First-principles data

| Crystal | Space group | Case | Method | Remark | θD from elastic constants [K] | experiment |
|---|---|---|---|---|---|---|
| trimanganese silicide | Pm-3m, No. 221 | - | r²SCAN | - | 537.2 | - |
| RhIrMoTa | Pmmm, No. 47 | - | PBEsol | - | 398.4 | - |
| Sr2Te3 | P-1, No. 2 | - | PBEsol | - | 153.0 | - |
| platinum disulfide | Pnnm, No. 58 | - | PBEsol | - | 235.1 | - |
| RhYH6 | R-3m, No. 166 | - | PBEsol | - | 519.0 | - |
| Ga4AuAg2 | C2/m, No. 12 | - | PBEsol | - | 161.1 | - |
| InSr | Pm-3m, No. 221 | - | PET-OMAD-S (machine-learned potential) | - | 163.4 | - |
| CsKZn2P2 | P-3m1 | - | r²SCAN | - | 302.3 | - |
| Zn4BeS3Se2 | I-4m2, No. 119 | - | PBEsol | - | 351.3 | - |
| CuAlS2 | P42/m | - | PBEsol | - | 191.6 | - |
| Al2SSeTe | Cm | on the lattice of Ga2SSeTe | vdW-DF2 | - | 241.5 | - |
| InPt3 | I4/mmm, No. 139 | - | SOGGA | - | 245.8 | InPt3 (Cu3Au type, Pm-3m): Debye temperature = 272 K (calorimetric, extrapolated to 0 K) |
| SnAuSb | P3m1, No. 156 | - | PET-OMAD-S (machine-learned potential) | - | 118.3 | - |
| Ta2Li2SeTe3 | P3m1, No. 156 | - | r²SCAN | - | 262.0 | - |
| Al2ZrN | Cmmm, No. 65 | - | PBEsol | - | 518.9 | - |
| NiSn2F6 | P-3, No. 147 | FM spin arrangement | rVV10 | - | 280.1 | - |
| AlWZr2 | P4/mmm, No. 123 | in the unit cell of Ti2WAl | PBEsol | - | 384.2 | - |
| La3MgS | Pmmm, No. 47 | - | HSE06 | - | 182.7 | - |
| hcp Fe | P63/mmc | - | PBEsol | - | 714.9 | Fe (phase not stated): Debye temperature = 453 K (32 to 95 K, calorimetric, heat capacity Debye fit) |
| SrPb2Te3 | P-3m1 | - | HSE06 | - | 185.8 | - |
| Pb2LiNaCl6 | R3, No. 146 | in the unit cell of NaLiSn2Cl6 | PBEsol | - | 155.4 | - |
| AsNO | Cc, No. 9 | in the unit cell of PNO | HSE06 | - | 329.5 | - |
| HfAg2Rb2Se4 | C222, No. 21 | in the unit cell of Rb2Ag2HfS4 | PBEsol | - | 189.0 | - |
| IrMoTaMn | F-43m, No. 216 | - | r²SCAN | doubtful | 377.4 | - |
| Zn3HgS2Se2 | Pmm2, No. 25 | - | HSE06 | - | 256.2 | - |
| Cs4Mg2SnSi | Amm2 | - | PBEsol | - | 118.4 | - |
| CuVTi | Cmmm, No. 65 | - | PBEsol | - | 310.9 | - |
| Li2MgCdSb2 | P-4m2 | on the lattice of Li2MgCdBi2 | r²SCAN | - | 269.5 | - |
| Cr3C | Pnma | - | PBEsol | - | 728.5 | - |
| GaFeCo2 | Fm-3m, No. 225 | - | LDA | - | 486.8 | - |
| IrCsS2 | R3m, No. 160 | - | HSE06 | - | 285.9 | - |
| Al6PtRh5 | Cmmm, No. 65 | - | PBEsol | - | 455.3 | - |